Y2GeS in I41/amd | r2SCAN+rVV10 | net magnetization 0.00 μ_B/atom
Sr3PbTe4 in Pm-3m | r2SCAN+rVV10 | net magnetization 0.00 μ_B/atom
Ge3SiTe5 in R-3m | r2SCAN+rVV10 | net magnetization 0.00 μ_B/atom
pyrite-type rhenium dinitride | DFT (r2SCAN) | net magnetization 0.00 μ_B/atom
BaSnNbN3 in P212121 | DFT (r2SCAN) | net magnetization 0.00 μ_B/atom
InGaTe3 in Cm | r2SCAN+rVV10 | net magnetization 0.00 μ_B/atom
Li2Zn3P2H2 in P212121 | DFT (r2SCAN) | net magnetization 0.00 μ_B/atom
FeSb3O6 in Pc | r2SCAN+U+rVV10 | net magnetization 0.00 μ_B/atom
Al2WO6 in P42/mnm | hybrid DFT (HSE06) | net magnetization 0.00 μ_B/atom
NbNi2As3 in Pmc21 | r2SCAN+rVV10 | net magnetization 0.00 μ_B/atom
TiMo6Co in R-3m | DFT (r2SCAN) | net magnetization 0.20 μ_B/atom
FeRh11Bi36 in P-3 | r2SCAN+rVV10 (remark: the magnetic order is undecided) | net magnetization 0.02 μ_B/atom
AlZrBO5 in C2/c | DFT (r2SCAN) | net magnetization 0.00 μ_B/atom
RuTa2O7 in Pmmm | r2SCAN+rVV10 | net magnetization 0.00 μ_B/atom
LaHfO in P-3 | DFT (r2SCAN) | net magnetization 0.00 μ_B/atom
Zn11Fe2O14 in P2/m | r2SCAN+U | net magnetization 0.00 μ_B/atom
CuInSnGeAs4 in Pc | DFT (r2SCAN) | net magnetization 0.00 μ_B/atom
WSbO5 in Pc | r2SCAN+rVV10 | net magnetization 0.00 μ_B/atom
chalcopyrite NaPN2 in I-42d | DFT (r2SCAN) | net magnetization 0.00 μ_B/atom
Fe2Rh in I4/mmm | DFT (r2SCAN) | net magnetization 2.34 μ_B/atom
Na2Li4Mg2O5 in P42/mnm | r2SCAN+U | net magnetization 0.00 μ_B/atom
MoPt3P5 in P3m1 | r2SCAN+rVV10 (remark: the magnetic order is undecided) | net magnetization 0.11 μ_B/atom
Cu3FeSc3RhO9 in P3m1 | r2SCAN+U | net magnetization 0.00 μ_B/atom
HfMoO4 in P2/c | r2SCAN+U | net magnetization 0.00 μ_B/atom
Zr5B4 in P-6m2 | DFT (r2SCAN) | net magnetization 0.00 μ_B/atom
Ti3MnFe4Co4AlSi3 in R3m | DFT (r2SCAN) | net magnetization 0.38 μ_B/atom
GaAlS3 in Cc | DFT (r2SCAN) | net magnetization 0.00 μ_B/atom
BaCr2Te4 in P-1 | DFT (r2SCAN) (remark: the magnetic order is undecided) | net magnetization 0.86 μ_B/atom
V5WO15 in Cm | SCAN (remark: the magnetic order is undecided) | net magnetization 0.05 μ_B/atom
HfInGa2 in P2/m | DFT (r2SCAN) | net magnetization 0.00 μ_B/atom
TiSn2 in I4/mcm | DFT (r2SCAN) | net magnetization 0.00 μ_B/atom
ScNiSb in F-43m | DFT (r2SCAN) | net magnetization 0.00 μ_B/atom